DFT results

compound & case & method & remark & result \\
\hline
an interstitial O2 molecule in amorphous InGaZnO4 (cooled at 270 K/ps) & at a site beside a void where it rests at charge 0 as a triplet O2 molecule, with O bonded to no metal, and O bonded to In at 2.59 Å, Fermi level at the conduction band minimum, against O2 gas & r2SCAN & a learned potential made the glass; not checked against measurements, and a related check on crystals missed; without dispersion; one site in one model; in a larger cell the conduction band may take its electrons & formation energy (charge -2) -0.64 eV \\
COH* on Al-terminated Al$_3$Ta(110) & - & r2SCAN+rVV10//rev-vdW-DF2 & the same calculation in rev-vdW-DF2 missed its lab check & formation energy (against CH4(g), H2O(g) and H2(g)) 2.70 eV \\
CCC/Mo(110) adsorption system & - & rev-vdW-DF2 & this method missed its lab check & formation energy (against CH4(g) and H2(g)) 3.25 eV \\
HCO/Ru(10$\bar{1}$1) adsorption system & - & rev-vdW-DF2 & this method missed its lab check & formation energy (against CH4(g), H2O(g) and H2(g)) 0.56 eV \\
RhF adsorbed on the Rh(111) surface precovered with 23.8 × 10^14 B atoms/cm² & supercell area of 1.01 nm² & rev-vdW-DF2 & this method missed its lab check on clean surfaces; the surface itself rearranges; a bond is so stretched that an adsorbate may be little more than its pieces; the layer rearranges into a lower form than its reference; the layer has a lower arrangement that the search missed & formation energy (against Rh(s), HF(g) and H2(g)) -0.92 eV; change in adsorption energy from the clean surface (positive if weaker) -1.95 eV \\
substitutional nitrogen impurity (N_O) in an amorphous oxide of In and Ga in the atomic ratio 2:1 & in place of an O atom that was bonded to Ga at 1.86 and 1.94 Å and In at 2.26 Å, Fermi level at the bottom of the conduction band, with 1/2 N$_2$ and 1/2 O$_2$ as references & HISS & a learned potential made the glass; not checked against measurements, and a related check on crystals missed; a single hole may be bound too weakly; one site in one model & formation energy (charge 0) 4.90 eV \\
Al(N(CH3)2) adsorbed on Al/Ni-terminated NiAl(110) precovered with 7.5 Cl per nm² & 0.94 nm² cell & r2SCAN+rVV10//rev-vdW-DF2 & the same calculation in rev-vdW-DF2 missed its lab check on clean surfaces & formation energy (against Al(s), CH4(g), NH3(g) and H2(g)) 0.33 eV; change in adsorption energy from the clean surface (positive if weaker) -0.41 eV \\
CH$_3$C adsorbate on γ-phase TiAl(110) with Al termination & - & rev-vdW-DF2 & this method missed its lab check & formation energy (against CH4(g) and H2(g)) 1.45 eV \\